Formula  Case  Functional  Remark  Result
non-crystalline InGaZnO4  Zn atom (neighbours O at 1.89, 2.01 and 2.10 Å; H at 1.66 Å; nearest metal Ga at 3.02 Å; 1.66 Å from the defect) at an O vacancy holding one H (charge -1; as H on metal; the missing O was bonded to 1 Ga and 2 Zn; nearest metals Ga at 1.8 Å, Zn at 2.1 Å, In at 2.5 Å, Zn at 3.0 Å and Zn at 3.4 Å)  DFT (r2SCAN)  such values missed their lab check; a learned potential made the glass; metals trap two of the electrons, and in HSE06 such forms are almost never as stable as charge +1; includes a lasting rearrangement of the glass  C_Q(⁶⁷Zn) -22.1 MHz; electric field gradient asymmetry parameter 0.70
a-InGaZnO (In:Ga:Zn = 3:2:1)  Zn atom (bonded to 4 O; 1.68 Å from the defect) at an O vacancy (charge 0; the missing O was bonded to 2 In, 1 Ga and 1 Zn; nearest metals Zn at 1.7 Å, Ga at 1.7 Å, In at 2.6 Å, In at 3.0 Å and In at 3.7 Å)  HSE06 on r2SCAN geometries  such values missed their lab check; a learned potential made the glass; the sign means little, as η is near 1  C_Q(⁶⁷Zn) -13.2 MHz
amorphous indium zinc oxide with an atomic In:Zn ratio of 1:3  Zn atom (bonded to 4 O; 2.76 Å from the defect) at an O vacancy (charge +2; the missing O was bonded to 2 In and 1 Zn; nearest metals In at 2.3 Å, Zn at 2.3 Å, In at 2.7 Å, Zn at 2.8 Å and Zn at 2.9 Å)  HSE06 on r2SCAN geometries  such values missed their lab check; a learned potential made the glass  C_Q(⁶⁷Zn) 18.3 MHz
a-InGaZnO (In:Ga:Zn = 1:3:6)  Zn atom (bonded to 6 O; to 4 O without the defect; 2.48 Å from the defect) at interstitial H (charge +1; as a hydroxyl; nearest metals Ga at 2.3 Å, Zn at 2.5 Å, In at 2.6 Å, In at 2.9 Å and Ga at 2.9 Å)  LAK on r2SCAN geometries  such values missed their lab check; a learned potential made the glass  C_Q(⁶⁷Zn) -27.6 MHz
amorphous In-Ga-Zn oxide (In:Ga:Zn = 1:1:2)  Zn atom (bonded to 4 O; to 5 O without the defect; 2.32 Å from the defect) at an O vacancy (charge +2; the missing O was bonded to 1 In and 3 Zn; nearest metals In at 2.1 Å, Zn at 2.3 Å, Zn at 2.5 Å, Zn at 2.8 Å and Ga at 3.4 Å)  LAK on r2SCAN geometries  such values missed their lab check; a learned potential made the glass  C_Q(⁶⁷Zn) 24.2 MHz
amorphous indium zinc oxide with an atomic In:Zn ratio of 1:5  Zn atom (bonded to 4 O; 3.88 Å from the defect) at an O vacancy (charge 0; the missing O was bonded to 1 In and 3 Zn; nearest metals Zn at 1.6 Å, Zn at 1.7 Å, In at 2.2 Å, Zn at 2.6 Å and Zn at 3.1 Å)  HSE06 on r2SCAN geometries  such values missed their lab check; a learned potential made the glass; the sign means little, as η is near 1  C_Q(⁶⁷Zn) -15.8 MHz
a-InGaZnO (In:Ga:Zn = 2:2:1)  Zn atom (bonded to 5 O at 1.98 to 2.18 Å), defect-free, quenched sample 8  r2SCAN with semicore states  such values missed their lab check; a learned potential made the glass  C_Q(⁶⁷Zn) -22.5 MHz
amorphous indium zinc oxide with an atomic In:Zn ratio of 1:1  Zn atom (bonded to 4 O; to 5 O without the defect; 3.52 Å from the defect) at an O vacancy holding two H (charge 0; as two H on metals; the missing O was bonded to 3 In and 1 Zn; nearest metals Zn at 1.9 Å, In at 2.1 Å, In at 2.2 Å, In at 2.7 Å and Zn at 3.2 Å)  HSE06 on r2SCAN geometries  such values missed their lab check; a learned potential made the glass; the sign means little, as η is near 1  C_Q(⁶⁷Zn) 19.4 MHz